- gaseous Zn(OiPr), name: isopropoxozinc: G0W0@ωB97X-D3(BJ)//ωB97X-D3(BJ) (remark: not checked against measurements) binding energy of occupied level 7, counted from the highest, with levels of like energy grouped 13.8 eV, binding energy of occupied level 8, counted from the highest, with levels of like energy grouped 14.6 eV, binding energy of occupied level 9, counted from the highest, with levels of like energy grouped 15.0 eV, binding energy of occupied level 10, counted from the highest, with levels of like energy grouped 15.8 eV, binding energy of occupied level 11, counted from the highest, with levels of like energy grouped 17.2 eV, binding energy of occupied level 12, counted from the highest, with levels of like energy grouped 17.3 eV
- SiO$_{2}$(101) (α-cristobalite, 4.9 single silanols/nm²), band of the O-H stretch of weakly hydrogen-bonded OH bonded to Si (the higher in wavenumber of 2 such; one mode per cell) at the reacting site before the step O-HfBr3* + NH3 → O-HfBr2(NH2)* + HBr (earlier: HfBr4 binds at O-H and loses Br as HBr), 1.6 nm² surface cell: HSE06-D3(BJ) (remark: not checked against measurements) I$_{IR}$ per cell (E ⊥ surface) 4.4 km/mol
- P_C defect near the polar-face SiO$_{2}$/4H-SiC interface, depth 3.8 Å in the 4H-SiC, SiO$_{2}$ on Si-face (0001), interface 1: HISS (remark: one site in one model; shallow levels aren't counted) stable charge state q at E$_{F}$ = E$_{V}$ (4H-SiC) 1 e, equilibrium defect charge with E$_{F}$ aligned to the bottom of the conduction band of 4H-SiC 0.00 e
- wurtzite GaN (space group P63mc), Mn on Ga's site next to interstitial N, charge 0, spin 5/2, about C1 symmetry: PBEsol on HSE06 geometries (remark: a state with opposed spins is lower; not HSE06's ground state) spin population summed over all Ga atoms 0.21 electrons, spin population summed over all Mn atoms 3.58 electrons, spin population summed over all N atoms 1.20 electrons
- OH-terminated α-Al$_{2}$O$_{3}$(1$\bar{1}$02) with 4.1 terminal OH nm⁻² and 4.1 bridging OH nm⁻², band of the bend of OH bonded to three Al (the higher in wavenumber of 2 such; 3 modes per cell) at the reacting site before the step O-H* + SiMe3(NMe2) → O-SiMe3* + HNMe2, 1.2 nm² surface cell: rev-vdW-DF2 (remark: such values missed their lab check in r2SCAN+rVV10) intensity-weighted ⟨ν̃_harm⟩ 1230 cm⁻¹
- gas-phase abstraction Ti(CH3CH(CH3)O)4 + H → Ti(CH3CH(CH2)O)(CH3CH(CH3)O)3 + H2: r²SCAN-D4//ωB97X-D3(BJ) (remark: the same calculation in ωB97M-V missed its lab check on transition metals' reaction enthalpies) enthalpy change of the reaction at 298 K -20.6 kJ/mol
- m-hafnia, Li in an interstitial position paired with Ti at the Hf position, spin magnetic moments of 0 and 1 μB in charge states +1 and 0, respectively: r²SCAN + one-dimensional multiphonon theory with HSE06 coupling (remark: from an extrapolated curve; other routes probably dominate; depends on where the coupling is taken; such values missed their lab check badly, and real capture can be far faster) electron capture cross section by direct multiphonon emission at 300 K for the defect in charge state +1 1.8e-15 cm²
- Ti–O bond cleavage in Ti(OH)$_{3}$-OTi(OH)$_{3}$ (a cluster model of TiO$_{2}$) by HF$_{2}$⁻ in aqueous solution, explicit solvation by 6 further H2O, 1 mol dm⁻³ etchant, mechanism in which the metal first coordinates the new ligand: r²SCAN-D4/SMD//B3LYP-D4 (remark: this method missed its lab check; includes the metal's uptake of water; the metal may hold too few waters; forms with a further bridge, which can be much lower, were left out) Gibbs energy ΔG of the post-reactive complex relative to the reactants at infinite separation (25 °C) -25.2 kJ/mol
- 4H-silicon carbide, F in an interstitial position paired with S at the C position, 4H polytype, charge +1, Cs symmetry, local vibrational mode: the only one found about its light atoms, mostly of atoms other than the defect's F, in a phonon gap: RPBE at r²SCAN's lattice (remark: its lab check passed, but had no case like this; further local modes may be missing) harmonic wavenumber 705 cm⁻¹
- amorphous Ga$_{2}$O$_{3}$ (a-Ga$_{2}$O$_{3}$), Ga atom (bonded to 5 O; 3.58 Å from the defect) at an O vacancy (charge +2; the missing O was bonded to 3 Ga; nearest metals Ga at 1.9 Å, Ga at 1.9 Å, Ga at 2.0 Å, Ga at 3.1 Å and Ga at 3.2 Å): r2SCAN (remark: such values missed their lab check; a learned potential made the glass) ⁷¹Ga C_Q -17.1 MHz, EFG asymmetry parameter η 0.63
- Hf(CH3OH)(MeCp)2(NH2) adsorbed on Hf/N-terminated HfN(100): rev-vdW-DF2 (remark: some starts fell apart, so it may be short-lived) Bader charge on the adsorbate (net) -0.48 e, ΔΦ$_{ads}$ at an area of 1.54 nm² per adsorbate -0.33 eV, upper end of the adsorbate's harmonic vibrational spectrum 3417 cm⁻¹
- reactant-side complex (gas-phase protolysis, W(OH)2Cl4 + H2O → W(OH)3Cl3 + HCl), total electron spin 0: r²SCAN-D4//ωB97X-D3(BJ) (remark: not checked against measurements) 298 K enthalpy referenced to the isolated reactants -53.1 kJ/mol
- a-InGaO (In:Ga = 3:1), O atom (bonded to 3 In and 1 Ga at 2.07 to 2.39 Å), pristine, quenched model 5: r²SCAN with semicore states (remark: such values missed their lab check; a learned potential made the glass; the sign means little, as η is near 1) electric quadrupole coupling constant C_Q of the O-17 nucleus 1.19 MHz
- clean C54-TiSi$_{2}$(001), N atom (in C8H24N4Ta; bonded to 2 C and Ta; N-C 1.44 to 1.46 Å, N-Ta 2.04 Å) of reacted Ta(NMe2)5 (split into C8H24N4Ta (on Si and Ti) and C2H6N (on Ti)), θ = 0.64 nm⁻²: PBEsol ΔSCF on r²SCAN+rVV10 geometries (remark: not checked against measurements; the thin slab distorts; the surface is metastable, as it has a lower form; other products may be lower) core-level N 1s binding-energy shift (relative to N bonded to 2 C and Ta in gaseous Ta(NMe2)5, a mean over 5 such atoms, after adding the adsorbate-free surface's work function) -0.69 eV
- O on an interstitial site of the Si-terminated NiSi$_{2}$(111) / N-terminated TiN(111) coincidence interface, solute coverage 1 atom per 0.88 nm², 7:12 coincidence cell, 10.9° rotation, TiN strained -2.8% and -2.8%: PBEsol (remark: not checked against measurements; an idealized interface, with no sites tried inside the TiN) E$_{seg}$,min (bulk interstitial reference in NiSi$_{2}$, negative = bound) -1.84 eV
- amorphous Si$_{2}$N$_{2}$O with 1.7 × 10¹⁴ NH$_{2}$/cm², 3.4 × 10¹⁴ OH/cm² and 3.4 × 10¹⁴ NH/cm², etch step (*NH)2(*O)SiF + HF(g) + H2O(g) → (*NH)(*O)SiF2 + *NH2 + H2O(g) (HF breaking the Si-N back bond, with H2O as the proton's relay), at the Si initially coordinated to one F (1.59 Å), one O (1.64 Å) and two N (1.69, 1.71 Å), cleavage of its 1.71 Å bond, 1.18 nm² surface cell: rev-vdW-DF2//r²SCAN+rVV10 (remark: r2SCAN+rVV10 missed its lab check on barriers; a higher saddle may lie on the way; a proton is already shared or passed in the adsorbed state; its edge-sharing tetrahedra may be unusually reactive; one patch of a glass that a learned potential made; one site of one small amorphous model; the surface is metastable, as it has a lower form) activation energy from the adsorbed state 1.21 eV